Simulation summary

Q: What does HISS give for an O vacancy near the interface of amorphous HfO2 on single-layer MoS2 (site in the amorphous HfO2 film, 3.0 Å off interface 2, CN = 4 (Hf)) (remark: one site in one model; one charge is only metastable; the same calculation in HSE06 missed its lab check)?
A: The defect level (+1/0) above the valence band edge of monolayer MoS2 is 3.02 eV.

Task: estimate the HSE06+D3(BJ) result for an O vacancy near the interface of amorphous Al2O3 on monolayer MoS2 (2.1 Å into the amorphous Al2O3 from interface 1, at a site bonded to 3 Al) (remark: one site in one model; one charge is only metastable; a nearby site is lower; a lower state of another sort isn't counted; includes a wider rearrangement of the stack; not converged with the cell's size; an unsure charge correction; a lower structure may be missing; this method missed its lab check).
Answer: defect level (+2/+1) above the valence band edge of monolayer MoS2 3.06 eV, ε(+2/+1) below the CBM of monolayer MoS2 -0.94 eV, +2/+1 trap level above the valence band edge of amorphous Al2O3 3.69 eV, CTL (+2/+1) depth below the a-Al2O3 CBM 1.75 eV, defect level (+2/0) above the valence band edge of monolayer MoS2 2.36 eV and ε(+2/0) below the CBM of monolayer MoS2 -0.24 eV